Within r²SCAN+rVV10, YF3(010)/hexagonal BN(0001) is found to have an ideal work of separation of 0.268 J/m², a shortest interatomic distance across the interface of 2.82 Å and an interface dipole Δ of 0.148 eV.
Within r²SCAN+rVV10, SnO2(100)/NbBO4(110) is found to have an ideal work of separation of 1.77 J/m², a shortest interatomic distance across the interface of 1.97 Å and an interface dipole Δ of 0.218 eV.